Calculated properties

(001) CoCaF$_{4}$ surface in I4$_{1}$/a, film 10.9 angstroms in thickness by r2SCAN+rVV10 -> surface energy 0.8 J/m2
Au4InSi in P-1, (100) surface, 13.4 Å film by SG4 -> calculated band gap 0.0 eV
ordered Ba$_{1.5}$Ca$_{0.5}$Mg in P4/mmm, neutral V$_{\mathrm{Ba}}$ defect (8-fold site), 24 atoms per supercell by HLE17 -> density of states within about 0.4 eV of the Fermi level 1.390 states/eV per atom
HfSrP$_{2}$ in R3m by TASK -> density of states within about 0.4 eV of the Fermi level 0.060 states/eV per atom
AgLaBaS$_{3}$ in Cmcm, Cl$_{\mathrm{S}}$ defect (5-fold site), 1 out of 18 by DFT (r2SCAN) -> substitution energy 0.5 eV
ordered Y$_{2}$Se$_{2.5}$Te$_{0.5}$ in C2/m by DFT (PBEsol) -> calculated gap between filled and empty levels 0.054 eV
EuFCl in P4/nmm, Se substituting for Cl, 1 in 8 by DFT (PBEsol) -> net spin moment of the cell 55 μB, largest spin moment on one atom 6.705 μB
AlGaHgS$_{3}$Se in P1 by DFT (PBEsol) -> volume 23 Å³/atom
Al$_{2}$MnFe in P4/mmm, Ni$_{\mathrm{Fe}}$ defect, 1 out of 8 by GAM (remark: doubtful: it includes the strain energy of another functional's geometry) -> substitution energy -2.0 eV
Ba3MgGe2 in Ibam, (010) surface, 15.3 Å film by DFT (PBEsol) -> surface energy 0.4 J/m2
Pt3Ag5 in R-3m, neutral Pt vacancy, 32-atom cell by HISS -> density of states within about 0.4 eV of the Fermi level 0.302 states/eV per atom
AuPt$_{3}$ in Pmmm, neutral V$_{\mathrm{Pt}}$ defect (next to 2 Au and 10 Pt), 32 atoms per supercell by r2SCAN+SOC -> density of states within about 0.4 eV of the Fermi level 1.051 states/eV per atom
Ga4TeSeS2, As substituting for Se in a sheet, 1 in 4 by DFT (r2SCAN) (remark: doubtful) -> ionization energy 5.6 eV
ZnSnS$_{2}$, Cu$_{\mathrm{Zn}}$ defect in a sheet, 1 out of 8 by DFT (PBEsol) (remark: doubtful) -> ionization energy 5.7 eV
(110) OsTaSb surface in F-43m, film 8.7 angstroms in thickness by DFT (r2SCAN) -> surface energy 2.1 J/m2
SrAuZn2Sn in I4mm, neutral Sr vacancy, 25-atom cell by hybrid DFT (HSE06) -> density of states within about 0.4 eV of the Fermi level 0.336 states/eV per atom